We ran hybrid DFT (HSE06) on the (011) surface of Bi2SeS2 in Immm (ending in S over Bi, from the bulk band edges) and found that its ionization potential (IP) is 5.63 eV.

When the (11-20) facet of GaLiRb2F6 in #166 (2 F termination above Rb2LiGaF2) is calculated with DFT (r2SCAN), the energy of occupied surface states above the valence band maximum is 0.52 eV and the mean of the two principal surface stresses (tension positive) is 0.0 N/m.

We ran r²SCAN with HSE06 band edges on N_{O} in RhBa4SbO8 in #65 (8o site (0.25, 0, 0.26), at the chemical potential limit giving the defect its lowest formation energy) and found that its formation energy at the VBM for charge state +1 is 1.95 eV, its formation energy at the VBM for charge state 0 is 2.93 eV and its formation energy at the VBM for charge state -1 is 4.53 eV.

When the (10-10) facet of MoFeN2 in #194 (N termination above FeMo) is calculated with DFT (r2SCAN), the mean of the two principal surface stresses (tension positive) is 4.0 N/m.

When I_{Se} in RuSe2 in #205 is calculated with hybrid DFT (HSE06), the (+/0) defect level above the top of the valence band is 1.25 eV and the (+/0) defect level below the bottom of the conduction band is 0.01 eV.

We ran DFT (r2SCAN) on a nearest-neighbor Cl_{O}–O_{i} pair in monoclinic ZrO2 (remark: Cl_O–O_i(+3) has rearranged away from the named sites) and found that its (3+/+) defect level above the top of the valence band is 0.41 eV.

We ran r²SCAN with HSE06 band edges on interstitial O in Zn4O(AsO4)2 in P21/c and found that its (+/0) defect level above the top of the valence band is 1.18 eV, its (+/0) defect level below the bottom of the conduction band is 2.63 eV, its (−/2−) defect level above the top of the valence band is 2.38 eV and its (−/2−) defect level below the bottom of the conduction band is 1.43 eV.

When V_{O} in alpha-WLa2O6 (2a (0, 0.01, 0.54), allowed μ_i giving the lowest defect ΔH_f) is calculated with r²SCAN with HSE06 band edges (remark: further charges may be stable), the formation energy at the VBM for charge state +2 is -6.10 eV and the formation energy at the VBM for charge state +1 is -2.85 eV.

We ran r²SCAN+rVV10 with HSE06 band edges on Br_{S} in ThBa3Se5S2 in #44 (defect formation energy minimized over growth conditions) and found that its formation energy with the Fermi level at midgap is 0.58 eV.

When the (110) surface of CaAuBi in F-43m (ending in half a plane of CaAuBi over CaAuBi) is calculated with r²SCAN+rVV10, the surface energy is 0.99 J m-2.

We ran DFT (r2SCAN) on the (10-10) facet of Ga3IrSc3Si2 in #189 (Sc termination above Si) and found that its work function is 3.57 eV.

When the (101) surface of LaPS in Pnma (ending in La over LaS) is calculated with DFT (r2SCAN), the surface energy is 0.60 J m-2.